Calculated properties

- the aqueous cleavage of the Si-Si bond of Si(SiH3)(CH3)(OH)-SiH3 (a cluster model of silicon with carbon) by water, 3 further explicit waters, in pure water, direct path with no adduct: r2SCAN-D4/SMD//B3LYP-D4 (remark: this method missed its lab check) Gibbs energy barrier at 25 °C (largest rise from the reactants or any minimum reached first) 103.5 kJ/mol, log10 of the Eyring rate per bond in s⁻¹ (25 °C, in pure water) -5.3
- aqueous-phase reaction of OH⁻ with Si(OH)$_{3}$-SiH$_{2}$OH (Si cluster model) that breaks the Si-Si bond, 3 additional explicit H₂O, etchant at 1 mol L⁻¹, associative reaction path: DLPNO-CCSD(T)/CBS//B3LYP-D4 plus ωB97M-V/SMD solvation (remark: this method missed its lab check) Gibbs energy barrier at 25 °C (largest rise from the reactants or any minimum reached first) 49.7 kJ/mol, log10 of the Eyring rate per bond in s⁻¹ (25 °C, 1 mol/L of etchant) 4.1
- H$_{2}$PO$_{4}$⁻-mediated Zr–O bond scission in the ZrO$_{2}$ model cluster Zr(OH)$_{3}$-OZr(OH)$_{3}$ in water, alternative path (not the lowest found) with the incoming ligand adding to the metal first, 3 extra explicit waters, 1 M etchant: r2SCAN-D4/SMD//B3LYP-D4 (remark: this method missed its lab check; the metal has fewer neighbors than in many solids, so may react far more easily than its film; the metal may hold too few waters; ωB97M-V's barriers on metals are below measured ones; forms with a further bridge, which can be much lower, were left out) Gibbs energy barrier at 25 °C (largest rise from the reactants or any minimum reached first) 48.3 kJ/mol
- the aqueous cleavage of the Ge-Ge bond of GeH2F-GeH3 (a cluster model of germanium) by F⁻, 3 further explicit waters, etchant at 1 mol/L, an alternative to the lowest path found, associative path: PBE0-D3(BJ)/SMD//B3LYP-D4 (remark: this method missed its lab check; rough, as a constrained structure stands in for a saddle; ωB97M-V's barriers for Ge and SiGe are far above those from measured etch rates) Gibbs energy barrier at 25 °C (largest rise from the reactants or any minimum reached first) 134.8 kJ/mol
- Y-O bond breaking by H$_{2}$O$_{2}$(aq), without O-O scission, in Y$_{2}$O$_{3}$ modeled as an Y(OH)F(H$_{2}$O)-OY(OH)$_{2}$(H$_{2}$O) cluster, plus 3 explicit H2O, etchant conc. 1 M, route beginning with attachment of the incoming group to the metal: r2SCAN-D4/SMD//B3LYP-D4 (remark: this method missed its lab check; the metal has fewer neighbors than in many solids, so may react far more easily than its film; the metal may hold too few waters; ωB97M-V's barriers on metals are below measured ones; forms with a further bridge, which can be much lower, were left out) Gibbs energy barrier at 25 °C (largest rise from the reactants or any minimum reached first) 32.5 kJ/mol, log10 of the Eyring rate per bond in s⁻¹ (25 °C, 1 mol/L of etchant) 7.1
- aqueous reaction in which H$_{2}$O$_{2}$ combined with HF oxidizes the silicon–silicon bond of Si(SiH$_{3}$)(OH)$_{2}$-SiH$_{3}$ (a molecular model of silicon), +3 explicit H2O, [preassociated etchant] = 1 M, stepwise oxidation: r2SCAN-D4/SMD//B3LYP-D4 (remark: this method missed its lab check) Gibbs energy barrier at 25 °C (largest rise from the reactants or any minimum reached first) 60.1 kJ/mol, log10 of the Eyring rate per bond in s⁻¹ (25 °C, 1 mol/L of preassociated etchant) 2.3
- the aqueous cleavage of the Si-Br bond of Si(SiH3)3-Br (a cluster model of silicon after a halogen's etch) by water (helped by NH3), 3 further explicit waters, etchant at 1 mol/L, direct path with no adduct: LC-ωPBE-D3(BJ)/SMD//B3LYP-D4 (remark: this method missed its lab check; rough, as its top isn't a saddle) Gibbs energy barrier at 25 °C (largest rise from the reactants or any minimum reached first) 30.8 kJ/mol, log10 of the Eyring rate per bond in s⁻¹ (25 °C, 1 mol/L of etchant) 7.4
- aqueous-phase hydrolysis of the Si-C linkage by H$_{3}$O⁺ in the Si(OH)F$_{2}$-CH$_{3}$ cluster representing a low-κ organosilicate dielectric, 3 extra explicit H2O, [etchant] = 1 M, associative alternative to the lowest pathway found: LC-ωPBE-D3(BJ)/SMD//B3LYP-D4 (remark: this method missed its lab check; probably too high, as the hydronium must stay beside the bond) Gibbs energy barrier at 25 °C (largest rise from the reactants or any minimum reached first) 192.0 kJ/mol
- the aqueous cleavage of the Si-H bond of Si-H on the dimer of a nine-atom cage cut from Si(100) and capped with H (a cluster model of silicon) by water, 3 further explicit waters, in pure water, associative path: ωB97M-V/C-PCM//B3LYP-D4 (remark: this method missed its lab check) Gibbs energy barrier at 25 °C (largest rise from the reactants or any minimum reached first) 149.7 kJ/mol, log10 of the Eyring rate per bond in s⁻¹ (25 °C, in pure water) -13.4
- the aqueous cleavage of the In-O bond of [In(OH)3-OSi(OH)3]⁻ (a cluster model of a silicate of In) by HF2⁻, 3 further explicit waters, etchant at 1 mol/L, a path on which the metal first binds the new group: ωB97M-V/C-PCM//B3LYP-D4 (remark: this method missed its lab check; continuum solvation is poor at so high a charge; the metal has fewer neighbors than in many solids, so may react far more easily than its film; the metal may hold too few waters; ωB97M-V's barriers on metals are below measured ones; forms with a further bridge, which can be much lower, were left out) Gibbs energy barrier at 25 °C (largest rise from the reactants or any minimum reached first) 23.2 kJ/mol, log10 of the Eyring rate per bond in s⁻¹ (25 °C, 1 mol/L of etchant) 8.7
- the aqueous cleavage of the Si-Si bond of Si(SiH3)2(OH)-SiH3 (a cluster model of silicon) by water, 3 further explicit waters, in pure water, associative path: ωB97M-V/SMD//B3LYP-D4 (remark: this method missed its lab check) Gibbs energy barrier at 25 °C (largest rise from the reactants or any minimum reached first) 105.1 kJ/mol, log10 of the Eyring rate per bond in s⁻¹ (25 °C, in pure water) -5.6
- the aqueous cleavage of the Si-Cl bond of SiH2(SiH3)-Cl (a cluster model of silicon after a halogen's etch) by acid hydrolysis with H3O⁺, 3 further explicit waters, etchant at 1 mol/L, associative path: r2SCAN-D4/SMD//B3LYP-D4 (remark: this method missed its lab check; probably too high, as the hydronium must stay beside the bond) Gibbs energy barrier at 25 °C (largest rise from the reactants or any minimum reached first) 59.8 kJ/mol, log10 of the Eyring rate per bond in s⁻¹ (25 °C, 1 mol/L of etchant) 2.3